In3GaAl2N6 (Cm, No. 8) was studied in AM05, where its formation energy equals -0.5 eV per atom.
Within SevenNet-l3i5 (machine-learned potential), Si4GeC3 (P-43m, No. 215) is found to have a shear modulus (Hill average) of 74.13 GPa, a Young's modulus (Hill average) of 180.4 GPa, an energy of mixing from SiGe and SiC in the F-43m structure of 353.8 meV/atom, a Poisson's ratio (Hill average) of 0.217, a Vickers hardness (empirical estimate) of 11.19 GPa and a longitudinal speed of sound in a polycrystal of 7.586 km/s.
A neutral Si vacancy defect (5-fold site) in SrAuSi3 (I4mm, No. 107) (+0.75% biaxial strain in the (001) plane of the ordered structure, 25-atom supercell) was studied in r²SCAN+D3(BJ), where its density of states within about 0.4 eV of the Fermi level equals 0.278 states/eV per atom.
Within PBE+D3(BJ), ordered InAs0.5P0.5 (P-4m2, No. 115) is found to have a volume of 27 Å³ per atom.
Within LDA, the (10-10) surface plane of sudburyite (PdSb) (slab thickness = 10.5 Å) is found to have a work function of 4.8 eV.
Within PBE, neutral Si on the Os site in FeSi-type OsSi (32-site supercell) (remark: doubtful: the moment doesn't fit the electron count, so bands are partly filled on this k-mesh) is found to have a net spin moment of the cell of 0.934 μB and a largest spin moment on one atom of 0.083 μB.
A neutral N vacancy (site 5 of 8) in Hf2ZrSn3N8 (P1) (28-atom cell) was studied in RPBE (remark: doubtful), where its net spin moment of the cell equals 0.495 μB and its largest spin moment on one atom equals 0.089 μB.
Within PBE, the (110) surface of L10 CoPt (P4/mmm) (11.4 Å film) is found to have a mean distance to the nearest neighbour of 2.598 Å, a distance between the film's outermost nuclei of 9.495 Å and a shortest distance between two atoms of 2.559 Å.
Experiment gives SiO2 (phase not stated) a mean surface energy of 0.287 J/m². Within PBEsol, the (001) surface plane of rutile-type SiO2 (slab thickness = 4.0 Å) (remark: doubtful: it includes the strain energy of another functional's geometry) is found to have a surface energy of 3.3 J/m².
Within r2SCAN, the (100) surface plane of La2BiO2 (I4/mmm, No. 139) (slab thickness = 4.1 Å) is found to have a density of states within about 0.2 eV of the Fermi level of 0.410 states/eV per atom.
Within PBEsol, a neutral K vacancy defect in NaCl-type KI (32-site supercell) is found to have a mean outward shift of the defect site's first shell of neighbours of 0.066 Å and a largest shift of a host atom of 0.066 Å.
As measured, undoped PbSnF4 (fluorite, Fm-3m) has a band gap of 3.5 eV (quenched to room temperature). Within PBEsol, an In atom occupying a Sn lattice site in PbSnF4 (C2221, No. 20) (1 out of 4) is found to have a calculated widest gap near the Fermi level of 1.266 eV and a calculated gap between filled and empty levels of 0.431 eV.
When SnS2 (P-3m1) is measured, the electron affinity is 4.16 eV (single crystal, 300 K, slight surface contamination, possible band bending, XPS and IPES). Within PBEsol+D3(BJ), a 2D sheet of 1T-SnS2 (2 monolayers) is found to have an electron affinity of 5.2 eV.
Within PBE, ordered Ba0.5Sr0.5TiO3 (Cm, No. 8) is found to have a lattice constant a of 5.677 Å, a lattice constant b of 5.657 Å, a lattice constant c of 8.021 Å, a density of 5.373 g/cm³, a mean distance to the nearest neighbour of 2.054 Å and a mean distance from Sr to its 12 nearest neighbours of 2.806 Å.
Within rSCAN, ordered Cs0.5K0.5GeI3 (R3m, No. 160) is found to have a calculated band gap of 1.2 eV.
The (11-20) surface plane of ordered Hg0.8Zn0.2Se (R3m, No. 160) (slab thickness = 4.3 Å) was studied in RPBE, where its electron affinity equals 3.4 eV.
Within PBEsol, ordered HfSn0.5Si0.5O4 (I-4m2, No. 119) is found to have a volume of 12 Å³ per atom.
ordered Ba0.5Sr0.5Zr0.5Ti0.5O3 (Pmm2, No. 25) was studied in rigid-ion Morse (force field) (remark: doubtful), where its shear modulus (Hill average) equals 95.29 GPa, its Young's modulus (Hill average) equals 241.3 GPa, its highest zone-centre vibration of the computed cell equals 900.9 cm⁻¹, its Poisson's ratio (Hill average) equals 0.266, its longitudinal speed of sound in a polycrystal equals 7.269 km/s and its transverse speed of sound in a polycrystal equals 4.102 km/s.
Within PBEsol, the (100) surface of TiNbO4 (Cmmm) (13.1 Å film) is found to have a work function of 4.7 eV.
Y3TiO6 (R3, No. 146) was studied in optB88-vdW (remark: doubtful), where its density of states within about 0.4 eV of the Fermi level equals 0.342 states/eV per atom.
Within PBE, Fe substituting for Ni (site 1 of 2) in CoNi3Si8 (Cmmm) (1 in 6) is found to have a substitution energy of -0.3 eV.
The (010) surface plane of Hf4CN (Cmmm, No. 65) (slab thickness = 3.8 Å) was studied in PBEsol, where its work function equals 3.7 eV.
Within PBEsol, a neutral Ru vacancy defect in RuAl2 (I4/mmm, No. 139) (-0.5% biaxial strain in the (001) plane, 27-atom supercell) is found to have a calculated gap between filled and empty levels of 0.000 eV.
A 2D sheet of BC17 was studied in HSE06, where its calculated gap between filled and empty levels equals 0.000 eV.